Calculated properties

| crystal | space group | case | functional | remark | result |
|---|---|---|---|---|---|
| PbBi₂Po₄ | R-3m | atomically thin sheet, 2 layers | HISS | - | CBM depth below vacuum 4.47 eV |
| Hf₂CrRh | P4/mmm | - | r2SCAN+rVV10 | - | near-Fermi-level density of states (DOS, window half-width ≈ 0.4 eV) 0.583 states/eV per atom; spin polarization near EF -52.33 %; largest local magnetic moment (spin contribution) 1.695 μ_B |
| InGaAsSb | Pmm2 | neutral As vacancy (site 1 of 3), 24-atom cell | hybrid DFT (HSE06) | - | theoretical E_gap (HOMO-LUMO) 0.000 eV |
| AlB₂ | P6/mmm | P replacing B, 1 in 48 | OFR2 | - | near-Fermi-level density of states (DOS, window half-width ≈ 0.4 eV) 0.134 states/eV per atom |
| LaLu5N6 | C2/m | - | BLYP | doubtful: it includes the strain energy of another functional's geometry | formation enthalpy -1.65 eV per atom |
| CsAuF₄ | C2/m | Co replacing Au (site 2 of 2), 1 in 4 | DFT (r2SCAN) | - | total spin magnetic moment of the cell 4 μ_B; largest local magnetic moment (spin contribution) 3.094 μ_B |
| Zn₂Si₂PSbAs₂ | C2 | - | DFT (PBEsol) | - | crystal density 4.627 g/cc; mean nearest-neighbour distance 2.351 Å; unit cell dimension a 12.28 Å; length of lattice vector b 5.649 Å; cell length c 5.653 Å; cell angle beta (conventional cell) 116.4 ° |
| YbCu₄Cd | F-43m | neutral H interstitial, 24-atom cell, from the pure elements | DFT (r2SCAN) | - | formation enthalpy 0.26 eV |
| SrCaMgPAs | Cmc21 | - | DFT (r2SCAN) | - | unit cell dimension a 4.313 Å; length of lattice vector b 16.66 Å; cell length c 7.229 Å |
| BaPb₃ | R-3m | (0001) slab, 5.7 Å film | DFT (LDA) | - | work function φ 2.97 eV |
| Sr₂Pt₄Ga₃Bi | C222 | Li replacing Ga (4-fold site), 1 in 9 | BLYP | doubtful: it includes the strain energy of another functional's geometry | ΔE_sub -0.87 eV |
| SiSbSe₃ | - | atomically thin sheet | DFT (r2SCAN) | - | E_vac − E_VBM 5.60 eV |
| Ta₃MoAs₃P | Cm | (010) slab, 5.0 Å film | DFT (r2SCAN) | - | near-Fermi-level density of states (DOS, window half-width ≈ 0.2 eV) 0.463 states/eV per atom |
| Ni₇Cu₅ | Pmm2 | - | DFT (r2SCAN) | - | near-Fermi-level density of states (DOS, window half-width ≈ 0.4 eV) 0.887 states/eV per atom; spin polarization near EF -60.96 %; largest local magnetic moment (spin contribution) 0.665 μ_B |
| RhPd5 | Cmmm | (010) surface, 5.8 Å film | hybrid DFT (HSE06) | - | near-Fermi-level density of states (DOS, window half-width ≈ 0.2 eV) 0.943 states/eV per atom |
| Lu₄AlGa₃C₄ | Cm | - | DFT (r2SCAN) | - | transverse sound velocity vt of the polycrystalline aggregate 3.134 km s⁻¹; Debye temperature from elastic wave velocities 416.6 K |
| Rb₂CdFCl₃ | Immm | (100) slab, 11.1 Å film | hybrid DFT (HSE06) | - | mean nearest-neighbour distance 2.690 Å; film thickness (nucleus to nucleus) 9.581 Å; min. internuclear distance 2.146 Å |
| HMnNiO₃ | Cmc2₁ | Ag replacing Mn, 1 in 4 | GW (G0W0 from r2SCAN) | - | theoretical largest spacing between adjacent energy levels near the Fermi level 1.781 eV; theoretical E_gap (HOMO-LUMO) 1.781 eV |
| BaIr₂In₅ | Immm | (100) slab, 10.9 Å film | DFT (LDA) | doubtful: it includes the strain energy of another functional's geometry | surface formation energy 1.14 J m-2 |
| GaAlSe₃ | R3c | - | DFT (PBEsol) | - | VRH shear modulus G 32.71 GPa; aggregate Young's modulus Y (VRH) 86.30 GPa; stiffness matrix element C11 132.7 GPa; stiffness matrix element C12 63.97 GPa; stiffness matrix element C13 47.28 GPa |
| SnGe₂Si₄ | Cm | - | DFT (r2SCAN) | - | unit cell dimension a 6.939 Å; length of lattice vector b 4.006 Å; cell length c 23.07 Å |
| Ba2TlNbO6 | R-3 | neutral Ba vacancy, 40-atom cell | DD-RSH-CAM | - | theoretical E_gap (HOMO-LUMO) 0.000 eV; total spin magnetic moment of the cell 2 μ_B; largest local magnetic moment (spin contribution) 0.148 μ_B |
| Ti₂Si | P6₃/mmc | (10-10) slab, 15.2 Å film | HISS | - | theoretical bandgap energy 0.00 eV |
| Ca₂RuNiGe₂ | P-4m2 | neutral Ge-on-Ca antisite, 24-atom cell | DFT (PBEsol) | - | near-Fermi-level density of states (DOS, window half-width ≈ 0.4 eV) 0.573 states/eV per atom |